Computed values

crystal; symmetry; case; functional; lowest optical phonon at the zone centre (negative if imaginary) [cm⁻¹]
Ca2BiSbO6; R-3; on the lattice of Ba2BiSbO6; r2SCAN; 69.76